| compound | symmetry | case | functional | remark | result |
|---|---|---|---|---|---|
| monoclinic hafnia | - | N_O–V_O complex, on O bonded to 4 Hf at 2.20 Å on average and O bonded to 3 Hf at 2.08 Å on average, magnetization 1 μB per cell at charge 0 and 0 μB per cell at charge -1, not the lowest-energy form at charge -1 | r2SCAN | the host also self-traps holes; such values missed their lab check | emission bandwidth at 0 K for hole capture by a center of charge -1 0.47 eV |
| reaction Cu(P(CH3)3)(Cp)* → Cu(Cp)* + P(CH3)3* on Al-terminated θ-CuAl2(001) precovered with 6.6 CH3 per nm² | - | 1.83 nm² surface supercell | optB88-vdW//rev-vdW-DF2 | the same calculation in rev-vdW-DF2 missed its lab check on clean surfaces' barriers; the surface itself rearranges; the layer rearranges into a higher form than its reference, and a lower one may exist; it binds differently on the clean surface | change in transition-state energy from the clean surface, with both energies relative to the gas 1.51 eV |
| amorphous In-Ga-Zn oxide (In:Ga:Zn = 1:3:6) | - | Ga atom (with a share of the trapped electrons; neighbours O at 1.86, 1.90 and 1.98 Å; nearest metal Ga at 2.43 Å; 1.47 Å from the defect) at an O vacancy (charge 0; the missing O was bonded to 2 Ga and 1 Zn; nearest metals Ga at 1.5 Å, Ga at 1.6 Å, Zn at 2.4 Å, Ga at 3.3 Å and Zn at 3.5 Å) | HSE06 ΔSCF on r²SCAN geometries | not checked against measurements; a learned potential made the glass | Ga 2p BE shift vs. mean Ga BE of the defect-free film -0.10 eV |
| HfB₂ (hafnium diboride) | No. 191 | Cl bound to the B vacancy, Cl neighboring 1 B, incl. B vacancy formation, μ_Cl from Cl₂(g), μ_B from pure B | RPBE on rescaled r²SCAN geometries | not checked against measurements | E_sol (no ZPE) 9.04 eV; dissolution energy with r2SCAN zero-point correction 9.09 eV |
| amorphous InGaZnO₄ with 6.9 OH/nm² | - | band of the Ga-O stretch of OH bonded to Ga (the higher in wavenumber of 2 such; one mode per cell) at the reacting site before the step O-ZrCl3* + H2O → O-ZrCl2(OH)* + HCl (earlier: ZrCl4 binds at O-H and loses Cl as HCl), 1.2 nm² supercell | rev-vdW-DF2 | such values missed their lab check in r2SCAN+rVV10; one small patch, and a learned potential made the glass; other bonds also changed, which the equation doesn't show | harmonic normal-mode frequency 644 cm⁻¹ |
| organosilicate glass (SiCOH) with one methyl group to three Si (modelled as Si30C10O55H30) | - | reaction Si-O + HBr → Si-Br + H-O of one molecule with one Si-O bond, at one 1.63 Å bond picked for a low product, with the attacked Si bonded to 3 O and 1 C, and the leaving O to 2 Si at an angle of 151° to the bond | PBE0-D3(BJ) on r²SCAN+rVV10 geometries | barely checked against measurements; the glass is a bond-switching model; probably about 0.2 eV too low, to judge by coupled cluster on molecules | ΔE‡ (relative to the separated gas molecule and glass) 0.99 eV; ΔE‡ relative to the molecule's lowest minimum beside the bond 0.92 eV |
| Ni(CH₂CHCH₂)₂* → Ni(CH₂CHCH₂)* + CH₂CHCH₂* on Al/Ni-terminated NiAl(110) with 22.4 Ni/nm² preadsorbed | - | 0.94 nm² surface supercell | rev-vdW-DF2 | this method missed its lab check on clean surfaces' barriers; the barrier may be too high, as the path starts above the reactants' lowest state; the saddle has no imaginary mode on a rigid slab; the surface itself rearranges; the layer rearranges into a higher form than its reference, and a lower one may exist; the saddle is mainly another motion than the bond's breaking | TS energy vs. gas-phase reactant -2.96 eV |
| w-aluminum nitride | - | Ti_Al, charge 0, spin 1/2, about Cs symmetry, nucleus: Al with 4 N at 1.86 to 1.90 Å, 3.17 Å from the atom with the most spin, mean of 2 alike | HSE06 | the isotropic part lacks core polarization | isotropic hyperfine parameter a for ²⁷Al 13.1 MHz; ²⁷Al anisotropic hyperfine constant b (A∥ = a + 2b) 1.04 MHz |
| protonolysis reaction Ti(OH)₂Cl₂(g) + H₂O(g) → Ti(OH)₃Cl(g) + HCl(g) | - | - | transition-state theory with Eckart tunneling on PW6B95-D3(BJ)//ωB97X-D3(BJ) | the same calculation in ωB97M-V missed its lab check on rates | log10 of the high-pressure-limit rate constant (cm³ molecule⁻¹ s⁻¹) at 100 °C -18.0; log10 of the high-pressure-limit rate constant (cm³ molecule⁻¹ s⁻¹) at 200 °C -17.1; log10 of the high-pressure-limit rate constant (cm³ molecule⁻¹ s⁻¹) at 300 °C -16.4; log10 of the high-pressure-limit rate constant (cm³ molecule⁻¹ s⁻¹) at 400 °C -15.9 |
| rock salt-type ZnO:Na,Ga (8.33% Na, 8.33% Ga, relative to all cations) | - | cell and ions relaxed to zero stress, single Zn₄₀Na₄Ga₄O₄₈ SQS cell | r2SCAN | the same calculation in r2SCAN+rVV10 missed its lab check | total energy difference with respect to the wurtzite phase 117.7 meV per formula unit |
| HF-assisted hydrolysis of the Si–N bond in the silicon nitride cluster model Si(NH₂)₃-NH₂ in aqueous solution | - | 3 additional explicit water molecules, 1 M etchant, associative mechanism | ωB97M-V/C-PCM//B3LYP-D4 | this method missed its lab check; another of the molecules may react from a side branch more easily; ωB97M-V's Si-N barriers are far below those from measured etch rates | largest free energy barrier at 25 °C measured from the reactants or any preceding minimum 34.8 kJ mol⁻¹; per-bond log10 TST rate (rate in s⁻¹) for 1 M etchant at T = 25 °C 6.7 |
| InP (F-43m) with Ca on 3.12% of the In sites (6.1×10²⁰ cm⁻³) | - | periodic array of neutral dopants, at the undoped r2SCAN+rVV10 lattice, no spin-orbit coupling | HSE06 on r²SCAN geometries | not checked against measurements | VBM shift upon doping, with host-core alignment 0.041 eV; spectral weight PKm(k) of the valence band edge state 97 %; Ca character at the top of the valence band 1.4 %; doping-induced conduction band edge shift (aligned at the host cores) 0.086 eV; band-unfolding weight of the CBM state 94 %; Ca-projected weight of the conduction-band edge 0.1 % |
| H-covered GaN(000-1) | - | neutral Ge atom on Ga's site, H on three top atoms in four, 1.05 nm² cell | rev-vdW-DF2//r²SCAN+rVV10 | r2SCAN+rVV10 missed its lab check; its electronic state is in doubt; the polar slab has an unscreened field | E_seg (layer 6 → layer 2), negative if favorable -0.06 eV |
| amorphous HfSiO4 | - | reaction Si-O + HCl → Si-Cl + H-O of one molecule with one Si-O bond, at one 1.65 Å bond picked as typical, with the attacked Si bonded to 4 O, and the leaving O to 1 Si and 2 Hf at angles of 125° and 137° to the bond, with the molecule beside it, before it reacts | r²SCAN+rVV10 | a learned potential made the glass | internuclear distance r between the attacked silicon and the leaving oxygen 1.65 Å; distance of the molecule's chlorine atom from the attacked silicon atom 3.69 Å; distance d(Cl–H) between the molecule's Cl and the H being transferred 1.31 Å; distance between the leaving O and the transferred H 3.52 Å |
| GaAl₃P₄ (gallium aluminum phosphide) | No. 215 | B_P, ordered alloy | HSE06 | - | q_max (stable charge states) 0.00 e; lowest stable charge state -2 e |
| Si out-diffusion at the Rh(111) surface | - | Si coverage 1.8 nm⁻², outward, lowest-energy site at 2.15–4.3 Å depth → lowest-energy surface site | RPBE on rescaled rev-vdW-DF2 geometries | not checked against measurements; metastable, as a structure with a displaced host atom lies lower; the saddle leads to a state with a displaced host atom; not the effective barrier, as the route passes a lower minimum that would trap the atom | saddle-point energy relative to the initial site, ZPE not included 0.19 eV |
| the gas-phase dissociation Rh(iPr-amd)(C2H4) → Rh(C2H4) + iPr-amd | - | iPr-amd: N,N'-diisopropylacetamidinato | PBE0-D3(BJ)//ωB97X-D3(BJ) | not checked against measurements | BDE(0 K) 3.11 eV |
| monoclinic HfO₂(010) sandwiched between W(110) electrodes with 5.6 additional O atoms/nm² | - | Si on Hf's site (2.0 Å into the monoclinic HfO2(010) from the electrode's outer plane; nearest its centre are Si at 0.0 Å, O at 1.6 Å and O at 1.7 Å) in a stack | PBEsol on r²SCAN geometries | atoms' shifts narrowly missed their lab check; one small model of the interface; includes a wider rearrangement of the stack | Hf 4f ΔBE due to the defect (initial state, single atom, r = 3.6 Å from the defect centre) -0.02 eV; Hf 4f ΔBE due to the defect (initial state, single atom, r = 3.7 Å from the defect centre) -0.07 eV; O 1s ΔBE due to the defect (initial state, single atom, r = 3.8 Å from the defect centre) -0.05 eV; O 1s ΔBE due to the defect (initial state, single atom, r = 4.0 Å from the defect centre) -0.18 eV |
| tetragonal STO | No. 140 | Co_Ti, total magnetic moment 4 μB for q = -1 and 3 μB for q = -2 | HISS | depends on the cell's size; may include a distortion of the host itself; such barriers missed their lab check, and real ones can be far lower | ΔEb for electron capture, q = -1 (classical, from potential energy curves along the configuration coordinate) 0.24 eV; activation barrier for capture of an electron at charge -1, Marcus model 0.26 eV; Marcus barrier for hole capture in charge state -2 0.19 eV |
| gaseous FeH2(CO) | - | name: carbonyldihydridoiron | G0W0@ωB97X-D3(BJ)//ωB97X-D3(BJ) | not checked against measurements; a ground state's spin is unsure | BE of occupied level 7 (levels counted from the highest, degeneracies grouped) 12.3 eV; BE of occupied level 8 (levels counted from the highest, degeneracies grouped) 13.0 eV; BE of occupied level 9 (levels counted from the highest, degeneracies grouped) 13.2 eV; BE of occupied level 10 (levels counted from the highest, degeneracies grouped) 13.7 eV; BE of occupied level 11 (levels counted from the highest, degeneracies grouped) 16.6 eV; BE of occupied level 12 (levels counted from the highest, degeneracies grouped) 17.1 eV |
| amorphous SiO₂ with 4.1 Si-CH₃ per nm² | - | one impact of a neutral 25 eV Ar atom, normally incident, offset 0.1 Å from the centre of the widest interatomic gap at the top, straight-line path 1.83 Å from one O 1.7 Å below the top and 1.53 Å from a second O 2.5 Å below the top, Ts = 0 K, depth positive into the host from its highest atom, negative above | r²SCAN molecular dynamics | the total energy wasn't well conserved; one trajectory, not a mean; a learned potential made the glass | kinetic energy of the projectile at t = 1.2 fs 25.03 eV; kinetic energy of the projectile at t = 7.1 fs 24.96 eV; kinetic energy of the projectile at t = 13 fs 24.65 eV; kinetic energy of the projectile at t = 19 fs 23.77 eV; kinetic energy of the projectile at t = 25.2 fs 21.77 eV; kinetic energy of the projectile at t = 31.7 fs 18.66 eV |
| SiO₂ on strained Si₀.₅Ge₀.₅(001), lattice-matched in-plane to Si | - | Si dangling bond (backed by two Si and one Ge, a centre of the Pb family) with added OH near the interface, within Si₀.₅Ge₀.₅, 0.9 Å from interface no. 1 | HSE06 | one site in one model; the site was built around H, so may be tight; a lower structure may be missing; includes a wider rearrangement of the stack; not checked against measurements | OH-radical binding energy (bound if >0), q = 0 before and after binding 4.84 eV; binding energy relative to the gas-phase OH radical (positive when bound), Fermi energy at the VBM of Si₀.₅Ge₀.₅ 4.84 eV; OH binding energy vs. the free radical, positive when bound, EF at Si₀.₅Ge₀.₅ mid-gap 4.77 eV; OH dissociation energy to the free OH radical, Fermi level at the conduction-band edge of Si₀.₅Ge₀.₅ 4.40 eV |
| VSi₂ (vanadium disilicide) | No. 180 | C40, tension ∥ [0001], all other σij = 0 | RPBE | the same calculation in r2SCAN missed its lab check | ideal tensile strength (first maximum of the true stress) 33.5 GPa |
| Sn on B's site beside O on N's site in free-standing monolayer h-BN | - | - | HSE06 | depends on the cell's size; not checked against measurements | pairing energy (isolated defects minus complex) for neutral pair from neutral constituents 5.29 eV |
| surface reaction SiH₃Cl* → SiH₂Cl* + H* over NiSi(111) (Ni/Si termination) at an iPr-amd coverage of 1.3 per nm² | - | 1.54 nm² cell, iPr-amd: N,N'-diisopropylacetamidinate | RPBE//rev-vdW-DF2 | getting through the layer probably has a higher barrier; no saddle, as the path falls straight to the products | proposed-path peak energy vs. separately adsorbed products 1.70 eV; peak energy of the proposed reaction pathway with respect to the gaseous reactant 1.16 eV |
| freestanding anatase (I41/amd) TiO₂ (101) slab with 6 cation layers | - | 2×1 cell, bare, 1 Ce_Ti per 39 Å² cell, dopants in the second cation layer | one-shot HSE06 on r²SCAN+rVV10 orbitals and geometries | the same calculation in r2SCAN+rVV10 missed its lab check | Ce segregation energy relative to the film centre, negative when favourable -0.083 eV per Ce |
| cubic boron phosphide | - | Alᵢ, q = +2, S = 1/2, n_def = 1 × 10²⁰ cm⁻³, no scattering by free electrons or holes | r²SCAN + T-matrix and Boltzmann transport | this method missed its lab check on dopants that give free carriers; leaves out scattering by the defect's spin or reorientation; the force constants are rough; sensitive to a small gap between the defect's levels | mean phonon-defect scattering rate at 1.5 THz (force-constant perturbation only) 0.028 ns⁻¹; mean phonon-defect scattering rate at 2 THz (force-constant perturbation only) 0.091 ns⁻¹; mean phonon-defect scattering rate at 3 THz (force-constant perturbation only) 0.53 ns⁻¹; mean phonon-defect scattering rate at 4 THz (force-constant perturbation only) 2.0 ns⁻¹; mean phonon-defect scattering rate at 6 THz (force-constant perturbation only) 18 ns⁻¹; mean phonon-defect scattering rate at 8 THz (force-constant perturbation only) 76 ns⁻¹ |
| interstitial hydrogen in amorphous indium silicon zinc oxide (In:Si:Zn = 3:1:2) | - | - | HSE06 | a learned potential made the glass; not checked against measurements; some of its traps are shallow in r2SCAN, and may ionise in a larger cell | σ[E(OH + 2 adjacent trapped e⁻) − E(hydride)] across sites for q = -1 0.36 eV |
| gas-phase reaction AlMeCl2 + HF → AlFCl2 + CH4 | - | - | PBE0-D3(BJ) | - | reaction entropy at a temperature of 298 K and a pressure of 1 bar -20 J/(mol K) |
| reaction Ir(C2H4)2(acac)* → Ir(CH3C(O)CC(CH3)O)(C2H4)2* + H* on Ir(211) precovered with 7.7 CO per nm² | - | 1.82 nm² cell, acac: acetylacetonate | RPBE//rev-vdW-DF2 | - | TS energy vs. gas-phase reactant 4.38 eV; change in transition-state energy from the clean surface, with both energies relative to the gas 4.27 eV |
| TaCl₅* → TaCl₄* + Cl* step on Al₃Ta(110) with Al termination and 7.2 Cl per nm² preadsorbed | - | 1.4 nm² surface supercell | r²SCAN+rVV10//rev-vdW-DF2 | the same calculation in rev-vdW-DF2 missed its lab check on clean surfaces' barriers; the barrier may be far too high, as the path may not begin at the reactant's lowest pose; the surface itself rearranges; counts from the reactant's rearranged layer; may include a further rebuilding of the surface; DFT didn't follow the whole path; it binds differently on the clean surface | change in transition-state energy from the clean surface, with both energies relative to the gas 2.79 eV |
| model 3 of the (Si2O)≡Si• dangling bond near the Si(001)/SiO₂ interface | - | 0.7 Å into the Si from interface 2, total charge 0, reaction: Si-H + HF → Si-F + H2 | r2SCAN | one path at one site in one model; an end point may not be fully relaxed; not checked against measurements | energy of the reaction's starting structure, taking the isolated uncharged passivated site plus HF in vacuum as zero 0.00 eV; energy of the activated complex (ref. charge-neutral passivated site alone and free HF) 1.22 eV; energy of the separated products relative to the separated reactants -1.14 eV |